At the r²SCAN level, Sc5Ru4In intermetallic in #123 shows an elastic constant C33 of 154.9 GPa, an elastic constant C44 of 49.26 GPa, a Poisson's ratio (Hill average) of 0.305, a longitudinal speed of sound in a polycrystal of 5.223 km/s, a transverse speed of sound in a polycrystal of 2.768 km/s and an elastic Debye temperature of 354.5 K. At the BEEF-vdW level, Ag2NiSn in P4/nmm shows an elastic constant C33 of 85.58 GPa, an elastic constant C44 of 35.60 GPa, a Poisson's ratio (Hill average) of 0.373, a longitudinal speed of sound in a polycrystal of 3.469 km/s, a transverse speed of sound in a polycrystal of 1.559 km/s and an elastic Debye temperature of 201.0 K. According to r²SCAN, Sc4PtAuAg6 intermetallic in #107 has an elastic constant C33 of 178.6 GPa, an elastic constant C44 of 50.82 GPa, a Poisson's ratio (Hill average) of 0.330, a longitudinal speed of sound in a polycrystal of 4.199 km/s, a transverse speed of sound in a polycrystal of 2.113 km/s and an elastic Debye temperature of 267.7 K. According to GGA-PBEsol, V3Mo2 intermetallic in #166 has an elastic constant C33 of 289.5 GPa, an elastic constant C44 of 99.33 GPa, a Poisson's ratio (Hill average) of 0.352, a longitudinal speed of sound in a polycrystal of 6.334 km/s, a transverse speed of sound in a polycrystal of 3.029 km/s and an elastic Debye temperature of 422.4 K. According to r²SCAN, Sc2PdGa2 intermetallic in #127 has an elastic constant C33 of 147.9 GPa, an elastic constant C44 of 73.90 GPa and a Poisson's ratio (Hill average) of 0.288. According to HSE, the titanium nickel silicide Ti2NiSi2 in #127 has an elastic constant C33 of 261.6 GPa, an elastic constant C44 of 139.5 GPa, a Poisson's ratio (Hill average) of 0.235, a longitudinal speed of sound in a polycrystal of 7.991 km/s, a transverse speed of sound in a polycrystal of 4.701 km/s and an elastic Debye temperature of 649.6 K. According to GGA-PBEsol, Ti3Fe2Pt intermetallic in #123 has an elastic constant C33 of 341.9 GPa, an elastic constant C44 of 68.23 GPa, a Poisson's ratio (Hill average) of 0.327, a longitudinal speed of sound in a polycrystal of 5.830 km/s, a transverse speed of sound in a polycrystal of 2.953 km/s and an elastic Debye temperature of 415.9 K. At the r²SCAN level, ScPt2Zn2 intermetallic in #123 (at the lattice parameters of LaPt2Zn2) shows an elastic constant C33 of 207.0 GPa, an elastic constant C44 of 1.22 GPa and a Poisson's ratio (Hill average) of 0.426. According to r²SCAN, W3Si2 in P4/mbm (on the lattice of Nb3Si2) has an elastic constant C33 of 194.0 GPa, an elastic constant C44 of 106.0 GPa, a Poisson's ratio (Hill average) of 0.341, a longitudinal speed of sound in a polycrystal of 4.340 km/s, a transverse speed of sound in a polycrystal of 2.134 km/s and an elastic Debye temperature of 283.9 K. According to GGA-PBEsol, Sc3ZrPt2 intermetallic in #123 has an elastic constant C33 of 130.9 GPa, an elastic constant C44 of 60.12 GPa, a Poisson's ratio (Hill average) of 0.313, a longitudinal speed of sound in a polycrystal of 4.381 km/s, a transverse speed of sound in a polycrystal of 2.285 km/s and an elastic Debye temperature of 285.5 K. According to GGA-PBEsol, VIrGe in P-42m (on the lattice of TaIrGe) has an elastic constant C33 of 170.4 GPa, an elastic constant C44 of 63.00 GPa, a Poisson's ratio (Hill average) of 0.288, a longitudinal speed of sound in a polycrystal of 4.459 km/s, a transverse speed of sound in a polycrystal of 2.434 km/s and an elastic Debye temperature of 308.1 K. At the r²SCAN level, the barium hafnium phosphide BaHfP2 in #166 shows an elastic constant C33 of 157.3 GPa, an elastic constant C44 of 61.44 GPa, a Poisson's ratio (Hill average) of 0.239, a longitudinal speed of sound in a polycrystal of 4.713 km/s, a transverse speed of sound in a polycrystal of 2.761 km/s and an elastic Debye temperature of 313.5 K.